Pd4Te (palladium telluride) (P-421c), (001) facet, 14.4 Å film | PBEsol+DMFT | largest local d moment surviving at long times in the paramagnet 0.053 μ_B | maximum equal-time d-shell moment 0.666 μ_B | quasiparticle mass enhancement 1.074
CsHf2Br9 (cesium hafnium bromide) (P2/c), Te on the Br site (Te_Br) (site 2 of 5), 1 in 36 | r²SCAN+D3(BJ) (remark: doubtful) | calculated largest spacing between adjacent energy levels near the Fermi level 1.479 eV